Compound	Symmetry	Case	Functional	Remark	Result
HfZr₃O₈	#121	Al incorporated on the Zr sublattice (Al_Zr), Wyckoff position 2b at (0, 0, 0.5), most favourable chemical potential limit for the defect	r2SCAN with HSE06 band edges	-	formation energy with Fermi level at valence band top (charge +2) -0.50 eV; formation energy with Fermi level at valence band top (charge +1) 0.66 eV
NbN/GaN(101̄0) metal-semiconductor junction	-	-	DFT-r2SCAN	-	interface energy 1.13 J/m²
BaCrWO₆	#5	-	r2SCAN + SOC	-	magnetic anisotropy constant 0.074 MJ/m³; magnetic anisotropy energy 0.061 meV per magnetic atom
Tl₃IrF₇	#8	-	r2SCAN+rVV10	-	calculated band gap with spin-orbit coupling 0.62 eV
Ti₄NbNi	#123	-	DFT-r2SCAN	-	Neel temperature 35 K; mean field temperature 41 K; Curie Weiss temperature -34 K; magnon bandwidth 75 meV
RbHB2P2O9	P21/c	at 300 K	DFT-r2SCAN	-	lattice thermal conductivity (a) 1.8 W/(m K)
Ca₃F₇	#12	-	DFT-r2SCAN	-	vibrational entropy (50 K) 13 J/(mol K)
Y₃Cr₂N₆	#12	-	r2SCAN + SOC	-	orbital moments (spins along [0.54 0 1], Cr) -0.023 μB
NaCuC₂	#123	calculated at 300 K	DFT-r2SCAN	-	median free path (heat carriers) 23 nm; median lifetime (heat carriers) 1.8 ps
Hf₃IrAl₃Si₂	#189	-	DFT-r2SCAN	-	field gradient's asymmetry (Hf) 0.09; field gradient Vzz (Ir) -2.76 ×10²¹ V/m²; field gradient's asymmetry (Ir) 0.00
HfCoSn	#189	-	r2SCAN + SOC	-	magnetic anisotropy constant -0.044 MJ/m³; magnetic anisotropy energy -0.021 meV per magnetic atom
triclinic WO₃	#2	Ta incorporated on the W sublattice (Ta_W), 2i, frac. coords. 0.25 0.53 0.72, growth conditions minimizing the defect's E_form	r2SCAN with HSE06 band edges	-	formation energy with Fermi level in mid gap 1.11 eV
HfTi₂Ga	#63	-	DFT-r2SCAN	The state that began with all its spins parallel has moments of quite other sizes, and lies 14 meV per spin above this order in r2SCAN, which is far less than in the model. So its spins don't follow the model, and none of these values can be relied on	Curie Weiss temperature -37 K
Y3CuAg	Cmcm	-	DFT-r2SCAN	-	electrons outside the atoms per formula unit 0.20
Ca₂Ni₃IrSn₄	#115	-	DFT-r2SCAN	-	quadrupole coupling size (Ir) 49.0 MHz; highest NQR line (Ir) 24.5 MHz
EuCuTeF	P4/nmm	-	r2SCAN+U	-	Curie Weiss temperature -3.7 K
HoPt₃	#221	-	DFT-r2SCAN	-	field gradient Vzz (Pt) -9.68 ×10²¹ V/m²; field gradient's asymmetry (Pt) 0.00
CuIr₂Te₄	#227	-	DFT-r2SCAN	-	field gradient Vzz (Ir) -9.88 ×10²¹ V/m²; field gradient's asymmetry (Ir) 0.00; quadrupole coupling size (Ir) 195 MHz; highest NQR line (Ir) 97.4 MHz
V₆SnGe	#200	-	r2SCAN + SOC	-	magnetic anisotropy constant 0.024 MJ/m³; magnetic anisotropy energy 0.0086 meV per magnetic atom
Au₂ZnGa	#15	197Au Mössbauer spectrum	DFT-r2SCAN	-	quadrupole splitting (Au) -1.77 mm/s; field gradient Vzz (Au) -16.4 ×10²¹ V/m²; field gradient's asymmetry (Au) 0.30
monolayer SnS on IrTe2	-	-	r2SCAN+rVV10	-	change of vacuum level on adding the sheet -0.499 eV
BaTiO3	C2221	Nb on Ti's site, site 4a at 0.03 0 0	DD-RSH-CAM	further charges may be stable	transition level below conduction band (+1/0) 0.39 eV
ZrFe₄Ge₂	#58	-	r2SCAN + SOC	-	magnetic anisotropy constant 0.42 MJ/m³; magnetic anisotropy energy 0.065 meV per magnetic atom; magnetic anisotropy field 0.91 T; magnetic hardness parameter 0.63; bound on the energy product 263 kJ/m³
SmCrO₄	#98	-	r2SCAN+U	-	rms displacement along one axis at 0 K (Sm) 0.031 Å; rms displacement along one axis at 0 K (Cr) 0.037 Å; rms displacement along one axis at 0 K (O) 0.061 Å